DFT results

amorphous HfO2 with 6.7 OH per nm², reaction SiMe3(NEt2) → SiMe3* + NEt2* (with one of the surface's OH pulled off it and onto the Si, so that the unit has no bond to the surface; SiMe3(NEt2) = (diethylamino)trimethylsilane), 1.19 nm² cell, gas at 10 Pa / transition-state theory on r2SCAN+rVV10 (remark: this method missed its lab check on sticking probabilities; a product has no bond to the surface, and might desorb; one patch of a glass that a learned potential made; the product can fall back, so it assumes a further step that takes 1 s; with estimated vibrations) / log10 of the net rate per site in s⁻¹, ignoring competing reactions (150 °C): -11.5 / log10 of the net rate per site in s⁻¹, ignoring competing reactions (250 °C): -12.2 / log10 of the net rate per site in s⁻¹, ignoring competing reactions (350 °C): -13.0 / log10 of the net rate per site in s⁻¹, ignoring competing reactions (450 °C): -13.6